## Au2CuSn (space group Pm)
LDA results
density of states N(E) averaged over approximately E<sub>F</sub> ± 0.2 eV: 0.325 states/eV per atom